r2SCAN predicts that Al3 As1 In3 Sb5 (Pmm2) (biaxially strained by +2% in the (001) plane) has a total energy per atom referenced to zero strain of 5.706 meV/atom and a mean in-plane stress (negative in compression) of 1.449 GPa.
SevenNet-l3i5 (machine-learned potential) predicts that a sheet of tungsten selenide (WSe₂) (biaxial in-plane strain ε = -0.5%) has a total energy per atom referenced to zero strain of 0.710 meV/atom and a mean normal membrane stress (tension positive) of -0.718 N/m.
PBEsol predicts that scandium bismuth oxide (ScBiO₃) (Cc) (biaxially strained by -1.2% in the (100) plane) has a total energy per atom referenced to zero strain of 2.687 meV/atom and a mean in-plane stress (negative in compression) of -2.382 GPa.
LDA predicts that Pb2SSe (P4/nmm) (+1.5% biaxial strain in the (001) plane) has a total energy per atom referenced to zero strain of 5.566 meV/atom and a mean in-plane stress (negative in compression) of 2.181 GPa.
PBEsol gives ordered Cd₀.₅Hg₀.₅S (P-4m2) (+4.5% shear, axes [110] and [001]) a total energy per atom referenced to zero strain of 3.980 meV/atom and a shearing stress (τ) of 1.131 GPa.
r2SCAN gives Be1 S1 Te1 Zn1 (Cm) (biaxially strained by -1.6% in the (001) plane) a total energy per atom referenced to zero strain of 4.281 meV/atom and a mean in-plane stress (negative in compression) of -2.005 GPa.
PET-OMat-S (machine-learned potential) predicts that platinum iridium silicide (PtIrSi₂) (Pmn2₁) (biaxially strained by +2% in the (001) plane) has a total energy per atom referenced to zero strain of 12.87 meV/atom and a mean in-plane stress (negative in compression) of 6.757 GPa.
LDA gives Ga4 S1 Se2 Te1 (Cm) (biaxially strained by -2.4% in the (001) plane) a total energy per atom referenced to zero strain of 8.834 meV/atom and a mean in-plane stress (negative in compression) of -2.647 GPa.
PET-OMat-S+D3(BJ) (machine-learned potential) gives rock salt YbSe (Fm-3m) (biaxially strained by +3% in the (001) plane) a total energy per atom referenced to zero strain of 27.04 meV/atom and a mean in-plane stress (negative in compression) of 6.080 GPa.
LDA gives Ge2SSe (Pmn21) (-1.2% biaxial strain in the (010) plane) a total energy per atom referenced to zero strain of 2.552 meV/atom and a mean in-plane stress (negative in compression) of -1.506 GPa.
Stillinger-Weber (force field) predicts that Cd4 S1 Se2 Te1 (P3m1) (+1.5% biaxial (0001) strain at constant perpendicular cell length) has a total energy per atom referenced to zero strain of 4.695 meV/atom and a mean in-plane stress (negative in compression) of 1.731 GPa.
CHGNet 0.3.0 (machine-learned potential) gives xifengite (Fe₅Si₃) (+2% biaxial (0001) strain at constant perpendicular cell length) a total energy per atom referenced to zero strain of 7.978 meV/atom and a mean in-plane stress (negative in compression) of 5.645 GPa.